With r²SCAN+U, with HSE06's ε∞, we obtain for Cr1 Li1 Mo2 O8 (space group P$\bar{1}$) a highest vibration at Γ, with the longitudinal shift of 1019 cm⁻¹ and a largest principal refractive index of 1.98.
With r²SCAN, with HSE06's ε∞, we obtain for Ag2 Mn1 S4 Sn1 (space group I$\bar{4}$) a highest vibration at Γ, with the longitudinal shift of 367 cm⁻¹.